Calculations on the reaction In (adatom) + Si (top layer) → In (top layer) + Si (adatom) (incorporation of an adatom) on 2×1-reconstructed clean Si(001) (2.36 nm² slab cell) with r2SCAN+rVV10 (remark: includes a change in the dimers' buckling and spins; includes a rearrangement of the surface) yield an avg. In-substrate bond distance (adatom) of 2.84 Å.